Simulation summary

| Crystal | Case | Method | Remark | Result |
|---|---|---|---|---|
| theta-Al$_{2}$O$_{3}$ | V$_\text{Al}$ center, charge -2, spin 1/2, on the Al site with 4 O at a mean 1.77 Å, about Cs symmetry, nucleus: Al with 6 O at 1.80 to 2.09 Å, part of the defect, 6.34 Å from the atom with the most spin | DD-PBE0 on HSE06 geometries | - | ²⁷Al nuclear quadrupole coupling constant (NQCC) -12.2 MHz; net unpaired spin inside the atomic Voronoi polyhedron 0.000 electrons |
| 2H-AlN | Si$_\text{N}$ center, charge +1, spin 1, about Cs symmetry, nucleus: Al with 4 N at 1.86 to 1.93 Å, 4.7 Å from the atom with the most spin, mean of 2 alike | HSE06 | the sign means little, as η is near 1 | ²⁷Al nuclear quadrupole coupling constant (NQCC) -6.02 MHz; asymmetry parameter η 0.97 |
| ferroelectric orthorhombic HfO$_{2}$ | Al$_\text{Hf}$ center, charge 0, spin 1/2, about C1 symmetry, nucleus: Al with 6 O at 1.91 to 2.01 Å, part of the defect, 1.97 Å from the atom with the most spin | PBEsol on HSE06 geometries | a lower, rearranged state exists; the electron may be partly the host's own | ²⁷Al nuclear quadrupole coupling constant (NQCC) 3.19 MHz; net unpaired spin inside the atomic Voronoi polyhedron -0.007 electrons |